formula & symmetry & theory & result \\
\hline
Ni$_{2}$NaO$_{4}$ & Pm, no. 6 & r2SCAN meta-GGA & cell volume per atom 10.8 Å^3/atom \\
γ-copper(I) iodide & - & HSE06 hybrid DFT & net spin moment 0.00 μB per atom \\